tetragonal cadmium tin selenide (Cd3SnSe4) in I-42m, +2% uniaxial strain along [100], other dimensions held by HSE06 → ⟨dNN⟩ 2.716 Å, shortest center-to-vertex distance in the Sn coordination polyhedron 2.911 Å, longest Sn bond length in the first coordination shell 2.911 Å
orthorhombic CsRbHgGeSe4 in I222 by r²SCAN+D3(BJ)-ATM → static k value 9.7
LaCoNiGa5 in Imm2 by r2SCAN → calculated density 7.471 g/cc, ⟨dNN⟩ 2.438 Å, a-axis lattice constant 4.014 Å, cell parameter along the b axis 6.864 Å, cell parameter along the c axis 9.765 Å, average nearest-neighbor distance around Co (CN = 7) 2.417 Å
CuSnF6 in P-1, -4.5% uniaxial strain along [010], other dimensions held by r²SCAN+rVV10 → maximum site-projected spin moment 0.815 μB, strain energy per atom 4.926 meV per atom, axial stress under uniaxial loading (tensile positive) -3.022 GPa
rhombohedral InAl7As5Sb3 in R3m by r2SCAN → cell volume per atom 25.9 Å^3/atom
Mn2As in P4/nmm, +3% uniaxial strain along [100], other dimensions held by HSE06 → calculated VBM–CBM gap 0.00 eV
orthorhombic yttrium scandium indium nitride (Y2ScInN4) in Cmmm, +2.4% biaxial strain in the (001) plane by r2SCAN → a-axis lattice constant 6.855 Å, cell parameter along the b axis 9.750 Å, cell parameter along the c axis 3.333 Å, calculated density 5.869 g/cc, ⟨dNN⟩ 2.356 Å, shortest center-to-vertex distance in the N coordination polyhedron 2.304 Å
trigonal Zr4In2BN in P-3m1 by r2SCAN → DOS within ~0.2 eV of EF 0.381 states/eV per atom